First-principles data

am-SiO2 with a surface OH concentration of 4.1 per nm², C atom (in a molecule with no bond to the surface; bonded to 2 H, N and C; one of 2 alike) of intact adsorbed HNEt2, at a coverage of 0.69/nm² by HSE06 ΔSCF on r2SCAN+rVV10 geometries (remark: not checked against measurements; one small patch, and a learned potential made the glass; the surface is metastable, as it has a lower form; at best metastable, as a reacted form is lower) => core-level C 1s binding-energy shift (relative to C bonded to 2 H, N and C in gaseous HNEt2) -0.11 eV
HfO2(-111) (monoclinic, hydroxylated, 2.3 terminal OH nm⁻² + 2.3 bridging OH nm⁻²), C atom (bonded to 3 H and Hf, and to Hf of the surface) of intact adsorbed HfCp2Me2, at a coverage of 0.76/nm² by r2SCAN ΔSCF on r2SCAN+rVV10 geometries (remark: not checked against measurements) => core-level C 1s binding-energy shift (relative to C bonded to 3 H and Hf in gaseous HfCp2Me2) 0.17 eV, initial-state part of the C 1s shift (relative to C bonded to 3 H and Hf in gaseous HfCp2Me2) 1.42 eV, final-state (screening) part of the C 1s shift (relative to C bonded to 3 H and Hf in gaseous HfCp2Me2) -1.25 eV